DFT results

Calculations on FeGe3Ir4La2 (P-4m2) with DFT (r2SCAN) (remark: not the ground state) yield an elastic constant C13 of 126.9 GPa, an elastic constant C33 of 228.4 GPa, an elastic constant C44 of 61.80 GPa, a maximum local spin moment of 3.043 μB, a Poisson's ratio νH in the Hill approximation of 0.341 and a longitudinal wave speed cL in a polycrystal of 4.462 km/s.

With DFT (r2SCAN), we obtain for TiPdNi2Ge2 (P4mm) an elastic constant C13 of 131.7 GPa, an elastic constant C33 of 266.5 GPa, an elastic constant C44 of 45.36 GPa, a maximum local spin moment of 0.485 μB, a Poisson's ratio νH in the Hill approximation of 0.346 and a longitudinal wave speed cL in a polycrystal of 5.291 km/s.

Calculations on Hf2MoPt (P4/mmm) with DFT-PBEsol yield an elastic constant C13 of 126.8 GPa, an elastic constant C33 of 304.8 GPa, an elastic constant C44 of 67.03 GPa, a Poisson's ratio νH in the Hill approximation of 0.332, a longitudinal wave speed cL in a polycrystal of 4.313 km/s and a transverse sound velocity vt of the polycrystalline aggregate of 2.163 km/s.

Calculations on Ti2SiCrC4 (P3m1) (on the lattice of Ti2SiMoC4) with DFT (r2SCAN) yield an elastic constant C13 of 89.06 GPa, an elastic constant C33 of 280.2 GPa, an elastic constant C44 of 47.35 GPa, a maximum local spin moment of 1.920 μB, a Poisson's ratio νH in the Hill approximation of 0.304 and a longitudinal wave speed cL in a polycrystal of 8.214 km/s.

With hybrid DFT (HSE06), we obtain for L10 RhTi an elastic constant C13 of 170.9 GPa, an elastic constant C33 of 302.5 GPa, an elastic constant C44 of 36.82 GPa, a Poisson's ratio νH in the Hill approximation of 0.385, a longitudinal wave speed cL in a polycrystal of 5.774 km/s and a transverse sound velocity vt of the polycrystalline aggregate of 2.500 km/s.

Calculations on Co5Fe4 (I4/mmm) with DFT-PBEsol yield an elastic constant C13 of 182.5 GPa, an elastic constant C33 of 304.8 GPa, an elastic constant C44 of 149.4 GPa, a maximum local spin moment of 2.628 μB, a Poisson's ratio νH in the Hill approximation of 0.298 and a longitudinal wave speed cL in a polycrystal of 6.408 km/s.

Calculations on CdLi2MgP2 (P-4m2) with DFT-PBEsol yield an elastic constant C13 of 31.59 GPa, an elastic constant C33 of 109.6 GPa, an elastic constant C44 of 42.13 GPa, a Poisson's ratio νH in the Hill approximation of 0.214, a longitudinal wave speed cL in a polycrystal of 5.896 km/s and a transverse sound velocity vt of the polycrystalline aggregate of 3.558 km/s.

With DFT (r2SCAN), we obtain for Fe2PtNiN (P4/mmm) (at 10 GPa) an elastic constant C13 of 189.8 GPa, an elastic constant C33 of 465.9 GPa, an elastic constant C44 of 101.9 GPa, a maximum local spin moment of 2.803 μB, a Poisson's ratio νH in the Hill approximation of 0.349 and a longitudinal wave speed cL in a polycrystal of 5.780 km/s.

With DFT-PBEsol, we obtain for K2Se4SnZn (I-42m) an elastic constant C13 of 9.28 GPa, an elastic constant C33 of 74.01 GPa, an elastic constant C44 of 11.07 GPa, a Poisson's ratio νH in the Hill approximation of 0.253, a longitudinal wave speed cL in a polycrystal of 3.101 km/s and a transverse sound velocity vt of the polycrystalline aggregate of 1.782 km/s.

Calculations on LiLaTe2 (R-3m) with AM05 yield an elastic constant C13 of 21.37 GPa, an elastic constant C33 of 48.04 GPa, an elastic constant C44 of 18.28 GPa, a Poisson's ratio νH in the Hill approximation of 0.261, a longitudinal wave speed cL in a polycrystal of 3.304 km/s and a transverse sound velocity vt of the polycrystalline aggregate of 1.878 km/s.

With DFT-PBEsol, we obtain for Co4EuP3 (P4/mmm) (constrained to the EuCu4P3 lattice) an elastic constant C13 of 40.28 GPa, an elastic constant C33 of 81.78 GPa, an elastic constant C44 of 66.39 GPa, a maximum local spin moment of 6.641 μB, a Poisson's ratio νH in the Hill approximation of 0.193 and a longitudinal wave speed cL in a polycrystal of 4.506 km/s.

With rVV10, we obtain for Ge6H12N3OP (R3m) an elastic constant C13 of 9.98 GPa, an elastic constant C33 of 25.60 GPa, an elastic constant C44 of 5.61 GPa and a Poisson's ratio νH in the Hill approximation of 0.308.

With DFT-PBEsol, we obtain for AlGa2N4Y (I-4) an elastic constant C13 of 143.9 GPa, an elastic constant C33 of 187.8 GPa, an elastic constant C44 of 87.39 GPa, a Poisson's ratio νH in the Hill approximation of 0.341, a longitudinal wave speed cL in a polycrystal of 6.848 km/s and a transverse sound velocity vt of the polycrystalline aggregate of 3.368 km/s.

With hybrid DFT (HSE06), we obtain for O2SeYb2 (P-3m1) (at a pressure of 3 GPa) an elastic constant C13 of 88.50 GPa, an elastic constant C33 of 247.3 GPa, an elastic constant C44 of 93.63 GPa, a Poisson's ratio νH in the Hill approximation of 0.265, a longitudinal wave speed cL in a polycrystal of 5.079 km/s and a transverse sound velocity vt of the polycrystalline aggregate of 2.873 km/s.

Calculations on F9FeTi2 (P-3m1) with DFT-PBEsol yield an elastic constant C13 of 86.50 GPa, an elastic constant C33 of 128.2 GPa, an elastic constant C44 of 72.93 GPa, a maximum local spin moment of 3.555 μB, a Poisson's ratio νH in the Hill approximation of 0.319 and a longitudinal wave speed cL in a polycrystal of 7.146 km/s.

With DFT-PBEsol, we obtain for Al2MnV (P4/mmm) an elastic constant C13 of 127.9 GPa, an elastic constant C33 of 136.6 GPa, an elastic constant C44 of 135.0 GPa, a maximum local spin moment of 2.288 μB, a Poisson's ratio νH in the Hill approximation of 0.292 and a longitudinal wave speed cL in a polycrystal of 6.838 km/s.

With hybrid DFT (HSE06), we obtain for CoNiY2 (P4/mmm) an elastic constant C13 of 27.83 GPa, an elastic constant C33 of 127.7 GPa, an elastic constant C44 of 42.47 GPa, a maximum local spin moment of 1.602 μB, a Poisson's ratio νH in the Hill approximation of 0.220 and a longitudinal wave speed cL in a polycrystal of 4.552 km/s.

Calculations on NiRu2Ti (P4/mmm) (constrained to the WRu2Ni lattice) with DFT-PBEsol yield an elastic constant C13 of 207.5 GPa, an elastic constant C33 of 281.4 GPa, an elastic constant C44 of 157.9 GPa, a maximum local spin moment of 0.000 μB, a Poisson's ratio νH in the Hill approximation of 0.310 and a longitudinal wave speed cL in a polycrystal of 6.171 km/s.

With hybrid DFT (HSE06), we obtain for Fe5Si (P4/mmm) an elastic constant C13 of 83.41 GPa, an elastic constant C33 of 302.7 GPa, an elastic constant C44 of 39.46 GPa, a maximum local spin moment of 3.112 μB and a Poisson's ratio νH in the Hill approximation of 0.306.

Calculations on Ac2MgO4 (I4/mmm) with N12 yield an elastic constant C13 of 96.83 GPa, an elastic constant C33 of 246.8 GPa, an elastic constant C44 of 80.76 GPa, a Poisson's ratio νH in the Hill approximation of 0.261, a longitudinal wave speed cL in a polycrystal of 5.264 km/s and a transverse sound velocity vt of the polycrystalline aggregate of 2.995 km/s.

Calculations on CsK3S2 (P-4m2) with vdW-DF-C09 yield an elastic constant C13 of 13.48 GPa, an elastic constant C33 of 35.79 GPa, an elastic constant C44 of 4.47 GPa, a Poisson's ratio νH in the Hill approximation of 0.351, a longitudinal wave speed cL in a polycrystal of 3.513 km/s and a transverse sound velocity vt of the polycrystalline aggregate of 1.681 km/s.

Calculations on AlMn2 (I4/mmm) with DFT-PBEsol yield an elastic constant C13 of 174.1 GPa, an elastic constant C33 of 302.3 GPa, an elastic constant C44 of 195.2 GPa, a Poisson's ratio νH in the Hill approximation of 0.238, a longitudinal wave speed cL in a polycrystal of 7.845 km/s and a transverse sound velocity vt of the polycrystalline aggregate of 4.597 km/s.

With DFT-PBEsol, we obtain for BaIrLa2 (R-3m) an elastic constant C13 of 9.59 GPa, an elastic constant C33 of 31.47 GPa, an elastic constant C44 of 5.75 GPa, a Poisson's ratio νH in the Hill approximation of 0.300, a longitudinal wave speed cL in a polycrystal of 2.314 km/s and a transverse sound velocity vt of the polycrystalline aggregate of 1.238 km/s.

With DFT (r2SCAN), we obtain for MgPb3Sn2Te6 (P3m1) an elastic constant C13 of 32.35 GPa, an elastic constant C33 of 68.31 GPa, an elastic constant C44 of 35.30 GPa, a Poisson's ratio νH in the Hill approximation of 0.260, a longitudinal wave speed cL in a polycrystal of 3.330 km/s and a transverse sound velocity vt of the polycrystalline aggregate of 1.897 km/s.

With HSE03, we obtain for Ti2Cd (P63/mmc) an elastic constant C13 of 39.03 GPa, an elastic constant C33 of 225.3 GPa, an elastic constant C44 of 35.79 GPa, a maximum local spin moment of 1.356 μB, a Poisson's ratio νH in the Hill approximation of 0.302 and a longitudinal wave speed cL in a polycrystal of 5.129 km/s.

With rVV10, we obtain for CoIr4Zn (P4/mmm) an elastic constant C13 of 166.7 GPa, an elastic constant C33 of 326.1 GPa, an elastic constant C44 of 119.8 GPa, a maximum local spin moment of 1.317 μB, an orbital magnetic moment of the most magnetic element of 0.089 μB and a Poisson's ratio νH in the Hill approximation of 0.280.

With DFT (r2SCAN), we obtain for Mg2AlTaO6 (R3) an elastic constant C13 of 116.6 GPa, an elastic constant C33 of 346.6 GPa, an elastic constant C44 of 112.0 GPa, a Poisson's ratio νH in the Hill approximation of 0.262, a longitudinal wave speed cL in a polycrystal of 7.820 km/s and a transverse sound velocity vt of the polycrystalline aggregate of 4.442 km/s.

With DFT (r2SCAN), we obtain for At2Zn (I-42d) an elastic constant C13 of 9.67 GPa, an elastic constant C33 of 18.10 GPa, an elastic constant C44 of 11.12 GPa, a Poisson's ratio νH in the Hill approximation of 0.230, a longitudinal wave speed cL in a polycrystal of 1.647 km/s and a transverse sound velocity vt of the polycrystalline aggregate of 0.975 km/s.

With r2SCAN+D3(BJ), we obtain for VMo3S7Se (P3m1) (on the lattice of NbMo3S7Se) an elastic constant C13 of 7.18 GPa, an elastic constant C33 of 45.60 GPa, an elastic constant C44 of 14.78 GPa, a maximum local spin moment of 0.987 μB and a Poisson's ratio νH in the Hill approximation of 0.211.

Calculations on Be2S3SeZn2 (P3m1) with DFT-PBEsol yield an elastic constant C13 of 44.81 GPa, an elastic constant C33 of 173.2 GPa, an elastic constant C44 of 37.38 GPa, a Poisson's ratio νH in the Hill approximation of 0.278, a longitudinal wave speed cL in a polycrystal of 5.953 km/s and a transverse sound velocity vt of the polycrystalline aggregate of 3.300 km/s.

With WC, we obtain for CdZn3S3Se (P3m1) an elastic constant C13 of 45.09 GPa, an elastic constant C33 of 121.7 GPa, an elastic constant C44 of 16.82 GPa, a Poisson's ratio νH in the Hill approximation of 0.349, a longitudinal wave speed cL in a polycrystal of 4.599 km/s and a transverse sound velocity vt of the polycrystalline aggregate of 2.216 km/s.

Calculations on Ba2Lu2O5 (P4/mmm) with hybrid DFT (HSE06) yield an elastic constant C13 of 58.53 GPa, an elastic constant C33 of 135.6 GPa, an elastic constant C44 of 40.50 GPa and a Poisson's ratio νH in the Hill approximation of 0.383.